Computed values

Task: estimate the DFT (r2SCAN) result for CeYS3 (space group Pnma).
Answer: nearest neighbours (Y–S) 2.75 Å and nearest neighbours (Ce–S) 2.83 Å

Q: What does DFT (r2SCAN) give for MgNiPt₄Ga₂ (space group P4/mmm, #123)?
A: The nearest neighbours (Ni–Pt) is 2.65 Å, the nearest neighbours (Pt–Ga) is 2.65 Å and the nearest neighbours (Mg–Pt) is 2.70 Å.

Q: What does r2SCAN+rVV10 give for MnAl₂Te₄ (space group I4̄2m, #121)?
A: The nearest neighbours (Al–Te) is 2.64 Å and the nearest neighbours (Mn–Te) is 2.72 Å.

Task: estimate the r2SCAN+rVV10 result for Ag₃OsF₈ (space group P2, #3).
Answer: nearest neighbours (Os–F) 1.88 Å and nearest neighbours (Ag–F) 2.18 Å

Q: What does DFT (r2SCAN) give for Mg₃CuSi₂ (space group Pnma, #62)?
A: The nearest neighbours (Cu–Si) is 2.32 Å, the nearest neighbours (Mg–Si) is 2.65 Å and the nearest neighbours (Mg–Cu) is 2.68 Å.

Task: estimate the DFT (r2SCAN) result for FePdPt2 (space group P4/mmm).
Answer: nearest neighbours (Fe–Pt) 2.65 Å and nearest neighbours (Pd–Pd) 2.74 Å

Q: What does DFT (r2SCAN) give for LuPdGa (space group Pnma, #62)?
A: The nearest neighbours (Pd–Ga) is 2.56 Å and the nearest neighbours (Lu–Pd) is 2.87 Å.

Task: estimate the r2SCAN+rVV10 result for C₁₂H₁₄N₄O₄ (space group P1̄, #2).
Answer: nearest neighbours (H–N) 1.02 Å, nearest neighbours (C–H) 1.08 Å, nearest neighbours (O–N) 1.23 Å and nearest neighbours (C–N) 1.29 Å

Q: What does DFT (r2SCAN) give for Lu₂TlC (space group P6₃/mmc, #194)?
A: The nearest neighbours (Lu–C) is 2.41 Å and the nearest neighbours (Lu–Tl) is 3.33 Å.

Task: estimate the r2SCAN+rVV10 result for SrCa₂SnS₄ (space group P2/m, #10).
Answer: nearest neighbours (Ca–S) 2.85 Å, nearest neighbours (Sn–S) 2.94 Å and nearest neighbours (Sr–S) 2.96 Å

Task: estimate the r2SCAN+U result for Fr₂CeAgCl₆ (space group Fm3̄m, #225).
Answer: nearest neighbours (Ag–Cl) 2.74 Å, nearest neighbours (Ce–Cl) 2.75 Å and nearest neighbours (Fr–Cl) 3.88 Å

Q: What does r2SCAN+rVV10 give for TlMgNpBr6 (space group P-31c)?
A: The nearest neighbours (Mg–Br) is 2.68 Å, the nearest neighbours (Np–Br) is 2.90 Å and the nearest neighbours (Tl–Br) is 3.26 Å.

Task: estimate the DFT (r2SCAN) result for CaInGaO4 (space group Cmcm).
Answer: nearest neighbours (Ga–O) 1.83 Å, nearest neighbours (In–O) 2.04 Å and nearest neighbours (Ca–O) 2.33 Å

Task: estimate the DFT (r2SCAN) result for SbO2F (space group Pnna).
Answer: nearest neighbours (Sb–O) 1.94 Å and nearest neighbours (Sb–F) 2.09 Å

Task: estimate the r2SCAN+rVV10 result for Na4Ge2Se5 (space group P-1).
Answer: nearest neighbours (Ge–Se) 2.32 Å and nearest neighbours (Na–Se) 2.92 Å

Task: estimate the r2SCAN+rVV10 result for Hg₃Ta₂(SO₄)F₁₀ (space group Fdd2, #43).
Answer: nearest neighbours (S–O) 1.46 Å, nearest neighbours (Ta–F) 1.88 Å, nearest neighbours (Hg–O) 2.27 Å and nearest neighbours (Hg–Hg) 2.57 Å

Q: What does DFT (r2SCAN) give for Ti₄Mn₃Cu (space group Pmmm, #47)?
A: The nearest neighbours (Ti–Mn) is 2.61 Å and the nearest neighbours (Ti–Cu) is 2.64 Å.

Task: estimate the r2SCAN+rVV10 result for K₂LiGeCl₅ (space group Cmc2₁, #36).
Answer: nearest neighbours (Ge–Cl) 2.32 Å, nearest neighbours (Li–Cl) 2.36 Å and nearest neighbours (K–Cl) 3.03 Å

Q: What does DFT (r2SCAN) give for FeSbTe (space group Pmn21)?
A: The nearest neighbours (Fe–Sb) is 2.56 Å and the nearest neighbours (Fe–Te) is 2.56 Å.

Q: What does r2SCAN+U give for RbAlCrF6 (space group Imma)?
A: The nearest neighbours (Al–F) is 1.79 Å, the nearest neighbours (Cr–F) is 1.97 Å and the nearest neighbours (Rb–F) is 2.96 Å.

Q: What does DFT (r2SCAN) give for CaPt₄Ge₁₂ (space group Im3̄, #204)?
A: The nearest neighbours (Pt–Ge) is 2.50 Å and the nearest neighbours (Ca–Ge) is 3.32 Å.

Task: estimate the DFT (r2SCAN) result for BaNiPdGe₂ (space group I4̄m2, #119).
Answer: nearest neighbours (Ni–Ge) 2.43 Å, nearest neighbours (Pd–Ge) 2.43 Å and nearest neighbours (Ba–Ge) 3.53 Å

Task: estimate the DFT (r2SCAN) result for Sr₆CaMg₂ (space group C2/m, #12).
Answer: nearest neighbours (Ca–Mg) 3.54 Å and nearest neighbours (Sr–Mg) 3.73 Å

Task: estimate the r2SCAN+rVV10 result for rock salt americium monotelluride.
Answer: nearest neighbours (Am–Te) 3.21 Å